Simulation summary

Compound & Space group & Case & Theory & Average outward displacement of the defect's nearest neighbors [Å] & Maximum host-atom displacement [Å] \\
\hline
Ge2SbAsTe5 & P3m1, no. 156 & neutral Ge vacancy (VGe) (site 2 of 2), 36-atom cell & rev-vdW-DF2 & -0.047 & 0.408 \\
NbW2Si6 & C2/m, no. 12 & neutral W vacancy (VW), 27-atom cell & PBE & -0.066 & 0.114 \\
MnPd2Li & Fm-3m, no. 225 & neutral Li vacancy (VLi), 32-atom cell & PBEsol & -0.045 & 0.045 \\
IrO2 & P42/mnm & neutral O vacancy, 24-atom cell & PBEsol & -0.133 & 0.208 \\
Al2NP & R3m, no. 160 & neutral N vacancy (VN), 28-atom cell & PBEsol & 0.049 & 0.565 \\
AlNbCSi & R3m, no. 160 & neutral Si vacancy (VSi), 28-atom cell & PBEsol & -0.030 & 0.135 \\
Pb2ZrTiO6 & Pm & neutral O vacancy (next to 2 Ti), 30-atom cell & PBEsol & 0.194 & 0.235 \\
TaMo7N8 & P3m1, no. 156 & neutral N vacancy (VN) (site 4 of 4), 32-atom cell & PBE & 0.035 & 0.109 \\
SnSi3C4 & P-43m, no. 215 & neutral antisite Sn on the Si sublattice (SnSi), 64-atom cell & r²SCAN & 0.212 & 0.212 \\
ThAl2 & P6/mmm & neutral Al vacancy, 36-atom cell & r²SCAN & -0.150 & 0.150 \\
beta-Si3N4 & P63/m & neutral N vacancy (site 2 of 2), 42-atom cell & PBEsol & -0.095 & 0.218 \\
InGaAlAs3 & P3m1, no. 156 & neutral antisite Al on the Ga sublattice (AlGa), 24-atom cell & PBEsol & 0.000 & 0.006 \\
B2CS & R3m, no. 160 & neutral antisite S on the C sublattice (SC), 28-atom cell & PBEsol & 0.269 & 0.280 \\
GaAl6As7 & Cm, no. 8 & neutral As vacancy (VAs) (site 6 of 7), 42-atom cell & PBE & -0.277 & 0.463 \\
InAs (indium monoarsenide) & - & neutral In vacancy (VIn), 32-atom cell & PBE & -0.302 & 0.302 \\
TaNbO5 & Pm, no. 6 & neutral O vacancy (VO) (next to 2 Ta), under +1% of biaxial strain in the (001) plane (on the ordered crystal's own axes), 28-atom cell & PBEsol & 0.119 & 0.275 \\
GaAl2As3 & Cm, no. 8 & neutral As vacancy (VAs) (site 3 of 6), 36-atom cell & r²SCAN & -0.206 & 0.480 \\
Ti2TaNbRu4 & P4/mmm & neutral Ru-on-Ta antisite, 32-atom cell & PBE & 0.106 & 0.168 \\
Sn3Si7 & Cm, no. 8 & neutral Sn vacancy (VSn) (site 3 of 3), 30-atom cell & r²SCAN & -0.610 & 0.741 \\
argutite (germanium(IV) oxide) & - & neutral Ge vacancy (VGe), 24-atom cell & PBE & 0.085 & 0.107 \\
Al4P3As & R3m, no. 160 & neutral Al vacancy (VAl) (site 1 of 4), 32-atom cell & PBE & 0.010 & 0.334 \\
C15 MgCu2 & - & neutral Mg vacancy (VMg), 24-atom cell & r²SCAN & -0.012 & 0.201 \\
PtPBr & P3m1, no. 156 & neutral antisite Br on the Pt sublattice (BrPt), 27-atom cell & r2SCAN+D3(BJ) & 0.551 & 0.574 \\
HfZrTi4N6 & P-1, no. 2 & neutral N vacancy (VN) (next to 6 Ti), 24-atom cell & r²SCAN & 0.078 & 0.081 \\
Hf6ZrInN8 & I4/mmm & neutral N vacancy (next to 6 Hf), 32-atom cell & PBEsol & 0.032 & 0.042 \\
Te (tellurium) & C2, no. 5 & neutral single vacancy (VTe) (site 2 of 2), under -2% of biaxial strain in the (11-20) plane, 24-atom cell & PBE+D3(BJ) & -0.118 & 0.241 \\
MgGeN2 (magnesium germanium nitride) & R-3m, no. 166 & neutral Mg vacancy (VMg), 28-atom cell & PBE & 0.074 & 0.074 \\
Ti8Si7Ge & C2/m, no. 12 & neutral Si vacancy (VSi) (site 1 of 5), 32-atom cell & PBEsol & -0.013 & 0.062 \\
Rb3CuO2 & P21/c & neutral O vacancy (7-fold site), 24-atom cell & r²SCAN & -0.078 & 0.180 \\
HfC & I4/mmm & neutral Hf vacancy, under -0.8% of biaxial strain in the (001) plane, 32-atom cell & PBE & 0.090 & 0.101 \\
TiCoNiSi6 & P3m1 & neutral Co-on-Ni antisite, 36-atom cell & PBEsol & -0.025 & 0.028 \\
Rb4TiSe4 & P-43m, no. 215 & neutral Rb vacancy (VRb), 36-atom cell & PBEsol & -0.006 & 0.342 \\